According to DFT-PBEsol, Al3P2As [Imm2] (+2% uniaxial strain along [001], other dimensions held) (remark: without LO-TO splitting) has a highest zone-center phonon frequency of 420 cm-1.
According to DFT-PBE, a sheet of GeS (-0.5% biaxial strain in its plane) (remark: without LO-TO splitting) has a highest zone-center phonon frequency of 333 cm-1.